Calculated properties

ZrRh$_3$(111) [Pm$\bar{3}$m] on Sr(0001) [P6$_3$/mmc] by r2SCAN+rVV10 -> work of separation 2.38 J/m², shortest distance across 2.73 Å, contact potential 1.65 eV
WO$_3$(001) [P4/nmm] on MgAs$_4$(100) [P4$_1$2$_1$2] by r2SCAN+rVV10 -> work of separation 0.74 J/m², shortest distance across 2.01 Å, interface dipole 1.88 eV
SnO$_2$(100) [P4$_2$/mnm] on ZrGeTe$_4$(010) [Cmc2$_1$] by r2SCAN+rVV10 -> work of separation 0.25 J/m², shortest distance across 2.69 Å, interface dipole 1.21 eV
TiAlN$_2$(001) [P4/mmm] [rock salt (100)] on PtGe(011) [Pnma] by r2SCAN+rVV10 -> work of separation 2.17 J/m², shortest distance across 2.56 Å, contact potential -3.27 eV
CuAl$_2$(110) [I4/mcm] on As$_2$Se$_3$(010) [P2$_1$/c] by r2SCAN+rVV10 (remark: this method failed a lab check: work of separation) -> work of separation 0.67 J/m²
Pm-3m LiTl(110) on F-43m InP(110) by r2SCAN+rVV10 (remark: this method failed a lab check: work of separation) -> work of separation 1.03 J/m²
Rh(100) [Fm$\bar{3}$m] on SrAgP(10$\bar{1}$0) [P6$_3$/mmc] by r2SCAN+rVV10 (remark: this method failed a lab check: work of separation) -> work of separation 2.73 J/m²
Pnnm Pd2B(110) on F-43m CuI(110) by r2SCAN+rVV10 (remark: this method failed a lab check: work of separation) -> work of separation 1.13 J/m²
Ti$_2$AlN(0001) [P6$_3$/mmc] on LuRh$_2$(111) [Fd$\bar{3}$m] by r2SCAN+rVV10 -> work of separation 5.46 J/m², shortest distance across 2.58 Å, contact potential -0.34 eV
YSi$_2$(001) [I4$_1$/amd] on PrScO$_3$(101) [Pnma] by r2SCAN+rVV10 (remark: this method failed a lab check: work of separation) -> work of separation 1.67 J/m²
NbRu(111) [P4/mmm] on BaTe$_3$(100) [P$\bar{4}$2$_1$m] by r2SCAN+rVV10 (remark: this method failed a lab check: work of separation) -> work of separation 3.21 J/m²
P63/mmc Dy(0001) on P-3m1 Ta2C(0001) by r2SCAN+rVV10 -> work of separation 3.50 J/m², shortest distance across 2.99 Å, contact potential -1.67 eV